DFT results

## Ta₂ScLaO₈ (C2), at the lattice parameters of LaLuTa₂O₈
PBE0-1/3 results
calculated Eg^dir: 7.060 eV

## CsRbHOCl (P1)
HSE06 hybrid DFT results
calculated Eg^dir: 4.733 eV

## Ag2HgSiS2Se2 (Fmm2)
TASK results
calculated Eg^dir: 1.292 eV

## Hg₂MgTe₃ (I4̄m2)
r2SCAN meta-GGA results
calculated Eg^dir: 0.490 eV